* ScAu2Al (Fm-3m): PBEsol, quasi-harmonic to first order α_L (directional mean, 300 K, PBEsol) 16.2 10⁻⁶/K, average linear thermal expansion coefficient from 300 to 1000 K calculated with PBEsol 16.7 10⁻⁶/K, GGA-PBEsol mean Grüneisen coefficient at room temperature 2.71